Simulation summary

| formula | symmetry | theory | formation energy [eV per atom] |
|---|---|---|---|
| Sc₂Pd₂Ga | Immm | r2SCAN meta-GGA | -0.84 |